At the DFT-r2SCAN level, Ba2Mg6AgGa (space group R-3m) shows a resistivity–mean free path product along the worst axis of 47.8 ×10⁻¹⁶ Ω m².